Simulation summary

We ran harmonic transition-state theory on rev-vdW-DF2 on cyclo[C(C(CH3)2)CHCHC(CH3)(O)CHCH](ads) → cyclo[C(C(CH2)(CH3))CHCHC(CH3)(O)CHCH](ads) + H(ads) on Ru(10-11) (remark: this method missed its lab check on barriers) and found that its log10 of the forward rate coefficient in s⁻¹ at 200 °C is 10.1, its log10 of the forward rate coefficient in s⁻¹ at 300 °C is 10.6, its log10 of the forward rate coefficient in s⁻¹ at 400 °C is 11.0 and its log10 k_b (s⁻¹ per site, unit coverages) at 300 °C is 5.1.

When the reaction CH3CCCCH2* + O* → CH3CCCCH* + OH* on Mo(110) is calculated with harmonic transition-state theory on RPBE//rev-vdW-DF2, the log10(k_f/s⁻¹) at 200 °C, per site at unit coverages is -0.5, the log10(k_f/s⁻¹) at 300 °C, per site at unit coverages is 1.8, the log10(k_f/s⁻¹) at 400 °C, per site at unit coverages is 3.5 and the log10 k_b (s⁻¹ per site, unit coverages) at 300 °C is 6.7.